Calculated properties

Compound & System & Theory & Remark & log10 of the site-normalised net rate (s⁻¹) at 250 °C, parallel reactions not considered & log10 of the site-normalised net rate (s⁻¹) at 400 °C, parallel reactions not considered & log10 of the site-normalised net rate (s⁻¹) at 550 °C, parallel reactions not considered \\
\hline
amorphous SiO$_2$ with 4.1 OH/nm² & reaction O-H* + WF6 → O-WF5* + HF at a full inhibitor layer of acetic acid (bound by AcOH + OH* → C2H3O2* + H2O; 3.4 per nm²), less one molecule per cell,, 1.45 nm² surface unit cell, gas-phase pressure of 10 Pa & transition-state theory on optB88-vdW//r2SCAN+rVV10 & not checked against measurements; one patch of a glass that a learned potential made; the slab has a lower form; with estimated vibrations & -4.1 & -3.2 & -2.5 \\